Simulation summary

According to a fit to the RPA's screening (on r²SCAN's bands), KLi<sub>2</sub>PS<sub>4</sub> [I-42m] has an inverse range of the dielectric screening of 1.23 Å⁻¹. According to r2SCAN meta-GGA, AlKO<sub>6</sub>Si<sub>2</sub> [C2] has a net magnetic moment μ of 0.0 μB per atom. At the r²SCAN, from the Fermi surface level, SeTaTe [C2/m] shows an average Drude plasma frequency of 2.57 eV. At the optB86b-vdW level, BiCl<sub>2</sub>NTi<sub>2</sub> [P-3m1] shows a net magnetic moment μ of 0.0 μB per atom. According to GGA-PBEsol, TaPt2 [Immm] has a phonon-limited electrical resistivity at 300 K in the lowest-resistivity direction of 7.09 micro-ohm cm, a maximum-to-minimum directional resistivity ratio of 5.03 and a resistivity of a square wire of width 8 nm at 300 K of 11.8 micro-ohm cm. According to GGA-PBE, Ca<sub>2</sub>AuIn intermetallic [Fm-3m] has a net magnetic moment μ of 0.0 μB per atom. According to vdW-DF3-opt2, LiNO3·H2O [P1] has a heat of formation of -1.1 eV atom⁻¹. According to r²SCAN, of the electrons alone, NaSbTe2 [R-3m] has a linear birefringence of 1.357 and a n of 3.766. At the HSE06 hybrid DFT level, potassium protactinium niobium oxide (K<sub>2</sub>PaNbO<sub>6</sub>) [Fm-3m] shows a calculated band gap of 4.3 eV. At the r2SCAN meta-GGA level, BaAu<sub>4</sub> intermetallic [Cmcm] shows a heat of formation of -0.5 eV atom⁻¹. According to r2SCAN meta-GGA, IrCuAl<sub>2</sub> intermetallic [Cmme] has a ρ<sub>calc</sub> of 9.68 g/cc, an energy relative to competing phases of -42 meV/atom, an E<sub>coh</sub> per atom of 5.27 eV atom⁻¹ and an electronic DOS g(E<sub>F</sub>) of 0.08 per eV per atom. According to r²SCAN+rVV10, Ca<sub>3</sub>F<sub>4</sub>Sb [P4/mmm] has a volume per atom of 17 Å³ per atom. At the r2SCAN meta-GGA level, cesium sodium aluminum phosphide (Cs<sub>2</sub>NaAlP<sub>2</sub>) [Ibam] shows an optical dielectric constant calculated with r2SCAN of 5.71. According to r2SCAN meta-GGA, OsBe<sub>2</sub> intermetallic [Fd-3m] has a ρ<sub>calc</sub> of 12.06 g/cc, an E<sub>coh</sub> per atom of 5.53 eV atom⁻¹ and an electronic DOS g(E<sub>F</sub>) of 0.469 per eV per atom. According to GGA-PBEsol, lutetium bismuth molybdenum oxide (LuBiMoO<sub>6</sub>) [Pca2<sub>1</sub>] has a heat of formation of -2.3 eV atom⁻¹. According to r2SCAN meta-GGA, potassium indium molybdenum oxide (KInMo<sub>2</sub>O<sub>8</sub>) [P-3m1] has a maximum phonon frequency ω<sub>max</sub> at the Gamma point (no NAC) of 984 cm-1, a frequency of the most intense Raman mode in the 120–400 cm⁻¹ range of 319 cm-1, a scattering efficiency S of the strongest band at Raman shifts from 120 to 400 cm⁻¹ of 112.3 10⁻⁹ per cm and steradian, a total Raman efficiency S<sub>tot</sub> in the 120–400 cm⁻¹ window without LO lines of 274.2 10⁻⁹ per cm and steradian and a Raman area ratio A<sub>peak</sub>/A<sub>total</sub> (strongest peak within 120–400 cm⁻¹ over full spectrum) of 23 %.